{"compound": "RbCdIrBr4Cl2", "space_group": "C2, #5", "method": "LAK", "remark": "doubtful: it includes the strain energy of another functional's geometry", "energy relative to the composition-weighted average of RbCdIrCl6 and RbCdIrBr6 in their P312 forms [meV atom⁻¹]": -2.471}